Computed values

Task: estimate the SevenNet-l3i5 (machine-learned potential) result for SnSiO3 in Cm.
Answer: average volume per atom 13.7 Å³ per atom